| compound | symmetry | case | method | remark | surface energy [J/m2] |
|---|---|---|---|---|---|
| wurtzite CdS | P63mc | (11-20) surface, 8.3 Å film | BLYP | doubtful: it includes the strain energy of another functional's geometry | 0.23 |
| RbBr | Pm-3m | (110) surface, 22.4 Å film | PET-MAD-S 1.6 (machine-learned potential) | - | 0.19 |